Simulation summary

At the r²SCAN level, tetragonal Ag2Cu in I4/mmm, No. 139 shows an unscreened intraband plasma energy of 8.78 eV, a lowest principal unscreened plasma frequency of 8.64 eV, a quasi-static Q_LSPR (−ε1/ε2) at 633 nm of 4.7, a fraction of incident sunlight absorbed by an opaque specimen of 13 %, a luminous transmittance of a 10 nm thick film of 52 % and a spectral extent of optical hyperbolicity of 0.00 eV.

At the r²SCAN level, tetragonal CuGe4La2Pt3 in P-4m2, No. 115 shows an unscreened intraband plasma energy of 4.69 eV, a lowest principal unscreened plasma frequency of 3.33 eV, a ħω of the lowest plasmon of 15.04 eV, a quasi-static Q_LSPR (−ε1/ε2) at 633 nm of 0.11, a fraction of incident sunlight absorbed by an opaque specimen of 43 % and a luminous transmittance of a 10 nm thick film of 36 %.

At the r²SCAN level, TmMnGe in P-62m shows an unscreened intraband plasma energy of 1.49 eV, a ħω of the lowest plasmon of 16.08 eV, a fraction of incident sunlight absorbed by an opaque specimen of 52 %, a luminous transmittance of a 10 nm thick film of 25 % and an average interband ε₂ between 800 and 2500 nm of 22.

According to r²SCAN, tetragonal CoRuSi2Y2 in P-4m2, No. 115 has an unscreened intraband plasma energy of 3.24 eV, a lowest principal unscreened plasma frequency of 3.13 eV, a ħω of the lowest plasmon of 16.97 eV, a fraction of incident sunlight absorbed by an opaque specimen of 47 %, a luminous transmittance of a 10 nm thick film of 30 % and a spectral extent of optical hyperbolicity of 0.00 eV.